Calculated properties

| compound | case | method | remark | energy relative to the wurtzite-type (B4) structure [meV per formula unit] |
|---|---|---|---|---|
| Ti-doped zinc-blende GaN (18.8% of cation sites) with 6.25% compensating cation vacancies | zero stress, one Ga₃₆Ti₉N₄₈ special quasirandom structure (SQS) | DFT (PBEsol) | not checked against measurements | 27.9 |
| Al₀.₆₇Sc₀.₃₃N:Ca (layered hexagonal, planarity enforced, Ca = 18.8% of cations, compensating V_N = 6.25% of N sites) | zero stress, one Al₂₃Sc₁₆Ca₉N₄₅ special quasirandom structure (SQS) | HSE06 on r2SCAN+rVV10 geometries | not checked against measurements | 54.6 |
| layered h-AlN (constrained flat) doped with 8.33 cat.% Ca and with O on 8.33% of the anion sites | zero stress, one Al₄₄Ca₄N₄₄O₄ special quasirandom structure (SQS) | r2SCAN meta-GGA | not checked against measurements | 216.1 |
| sphalerite-type GaN with Ca and Zr occupying 12.5% and 12.5% of the cation sublattice, respectively | zero stress, one Ga₃₆Ca₆Zr₆N₄₈ special quasirandom structure (SQS) | r2SCAN meta-GGA | not checked against measurements; sensitive to the k-mesh or electronic state | 40.3 |
| Lu-substituted Ga₀.₇₅Sc₀.₂₅N in the layered hexagonal phase, kept flat, with Lu at 16.7% cation-site occupancy | zero stress, one Ga₂₈Sc₁₂Lu₈N₄₈ special quasirandom structure (SQS) | r2SCAN+rVV10 | not checked against measurements | 153.9 |
| rock salt GaN with compensating vacancies on 2.08% of the cation sites and compensating vacancies on 2.08% of the N sites | stress-free, Ga47N47 cell | DFT (PBEsol) | the same calculation in r2SCAN+rVV10 missed its lab check | 749.1 |
| sphalerite-type AlN with Be and Hf occupying 4.17% and 4.17% of the cation sublattice, respectively | zero stress, one Al₄₄Be₂Hf₂N₄₈ special quasirandom structure (SQS) | DFT (PBEsol) | not checked against measurements | 57.6 |
| rocksalt-structured AlN with substitutional Lu at a cation fraction of 41.7% | zero stress, one Al₂₈Lu₂₀N₄₈ special quasirandom structure (SQS) | r2SCAN meta-GGA | the same calculation in r2SCAN+rVV10 missed its lab check | 238.1 |
| Ca-Hf co-doped h-BN-like AlN (8.33% Ca, 8.33% Hf of cation sites), constrained to be planar | zero stress, one Al₄₀Ca₄Hf₄N₄₈ special quasirandom structure (SQS) | DFT (PBEsol) | not checked against measurements | 150.2 |
| cubic (zinc blende) Al₀.₇₅Sc₀.₂₅N with 18.8 cation% substitutional Mg and compensating N vacancies (6.25% of N sites) | zero stress, one Al₂₇Sc₁₂Mg₉N₄₅ special quasirandom structure (SQS) | r2SCAN meta-GGA | not checked against measurements | 126.7 |
| sphalerite-type GaN with Zn and Si occupying 25% and 25% of the cation sublattice, respectively | zero stress, one Ga₂₄Zn₁₂Si₁₂N₄₈ special quasirandom structure (SQS) | r2SCAN meta-GGA | not checked against measurements | 0.0 |
| layered hexagonal (held flat) AlN with B on 8.33% of the cation sites, with the dopants confined to every second basal plane | stress-free, Al44B4N48 cell | DFT-LDA | not checked against measurements | 236.8 |
| Lu-substituted Al₀.₇₅Sc₀.₂₅N in the layered hexagonal phase, kept flat, with Lu at 2.08% cation-site occupancy | zero stress, one Al₃₅Sc₁₂LuN₄₈ special quasirandom structure (SQS) | r2SCAN+rVV10 | not checked against measurements | 113.0 |
| Dy-doped zinc-blende GaN (25% of cations replaced) | zero stress, one Ga₃₆Dy₁₂N₄₈ special quasirandom structure (SQS) | r2SCAN meta-GGA | not checked against measurements | 73.3 |
| sphalerite-type GaN with Ca and Zr occupying 8.33% and 8.33% of the cation sublattice, respectively | zero stress, one Ga₄₀Ca₄Zr₄N₄₈ special quasirandom structure (SQS) | r2SCAN meta-GGA | not checked against measurements | 31.8 |
| layered hexagonal (held flat) GaN with Ca on 16.7% of the cation sites and Zr on 16.7% of the cation sites | stress-free, one quasi-random Ga32Ca8Zr8N48 cell | DFT (PBEsol) | not checked against measurements | 213.0 |
| hexagonal AlN (layered, sheets fixed flat) with an average In cation-site occupancy of 16.7% and the dopants in successively filled adjacent layers perpendicular to c | variable-cell relaxation to zero stress, Al₄₀In₈N₄₈ supercell | r2SCAN meta-GGA | not checked against measurements | 331.5 |
| Ge-doped layered hexagonal AlN with charge-compensating cation vacancies (Ge on 18.8%, vacancies on 6.25% of cation sites), layers held flat | zero stress, one Al₃₆Ge₉N₄₈ special quasirandom structure (SQS) | DFT (PBEsol) | not checked against measurements | 190.3 |
| rocksalt-structured ZnO with substitutional Ca at a cation fraction of 8.33% | zero stress, one Zn₄₄Ca₄O₄₈ special quasirandom structure (SQS) | DFT-LDA | the same calculation in r2SCAN+rVV10 missed its lab check | 164.5 |
| Ga-substituted AlN in the layered hexagonal phase, kept flat, with Ga at 66.7% cation-site occupancy | zero stress, one Ga₃₂Al₁₆N₄₈ special quasirandom structure (SQS) | DFT-LDA | not checked against measurements | 419.3 |
| zinc and hafnium co-doped GaN, rocksalt phase, at 8.33% and 8.33% of the cation sites, respectively | zero stress, one Ga₄₀Zn₄Hf₄N₄₈ special quasirandom structure (SQS) | DFT (PBEsol) | the same calculation in r2SCAN+rVV10 missed its lab check | 663.8 |
| Zn-Mo co-doped h-BN-like AlN (12.5% Zn, 4.17% Mo of cation sites), constrained to be planar | zero stress, one Al₄₀Zn₆Mo₂N₄₈ special quasirandom structure (SQS) | r2SCAN meta-GGA | not checked against measurements; a structure has almost no gap, so the k-mesh may be too coarse | 198.7 |
| calcium and vanadium co-doped AlN, rocksalt phase, at 4.17% and 2.08% of the cation sites, respectively | zero stress, one Al₄₅Ca₂VN₄₈ special quasirandom structure (SQS) | DFT (PBEsol) | the same calculation in r2SCAN+rVV10 missed its lab check | 206.9 |
| layered hexagonal (held flat) GaN with Nd on 16.7% of the cation sites | stress-free, one quasi-random Ga40Nd8N48 cell | r2SCAN+rVV10 | not checked against measurements | 396.8 |
| cubic (zinc blende) Al₀.₆₇Sc₀.₃₃N with 6.25 cation% substitutional Ca and compensating N vacancies (2.08% of N sites) | zero stress, one Al₂₉Sc₁₆Ca₃N₄₇ special quasirandom structure (SQS) | DFT (PBEsol) | not checked against measurements | 132.8 |
| layered hexagonal (held flat) AlN with Mg on 16.7% of the cation sites and Si on 16.7% of the cation sites | stress-free, one quasi-random Al32Mg8Si8N48 cell | DFT-LDA | not checked against measurements | 198.6 |
| B3 (zinc blende) Al₀.₇₅Sc₀.₂₅N substitutionally doped with 4.17 cation% Zn and 4.17 anion% O | zero stress, one Al₃₄Sc₁₂Zn₂N₄₆O₂ special quasirandom structure (SQS) | HSE06 on r2SCAN+rVV10 geometries | not checked against measurements | 100.7 |
| Zr-doped layered hexagonal GaN with charge-compensating cation vacancies (Zr on 6.25%, vacancies on 2.08% of cation sites), layers held flat | zero stress, one Ga₄₄Zr₃N₄₈ special quasirandom structure (SQS) | r2SCAN+rVV10 | not checked against measurements | 380.7 |
| In-substituted Al₀.₈₃Sc₀.₁₇N in the layered hexagonal phase, kept flat, with In at 4.17% cation-site occupancy | zero stress, one Al₃₈Sc₈In₂N₄₈ special quasirandom structure (SQS) | r2SCAN+rVV10 | not checked against measurements | 175.8 |
| zinc blende ZnO with uncompensated vacancies on 6.25% of the O sites | variable-cell relaxation to zero stress, Zn₄₈O₄₅ supercell | DFT-LDA | not checked against measurements | 12.6 |
| Be-Si co-doped h-BN-like AlN (12.5% Be, 12.5% Si of cation sites), constrained to be planar | zero stress, one Al₃₆Be₆Si₆N₄₈ special quasirandom structure (SQS) | DFT-LDA | not checked against measurements | 232.7 |
| Lu-doped zinc-blende Al₀.₆₇Sc₀.₃₃N (8.33% of cations replaced) | zero stress, one Al₂₈Sc₁₆Lu₄N₄₈ special quasirandom structure (SQS) | r2SCAN meta-GGA | not checked against measurements | 128.0 |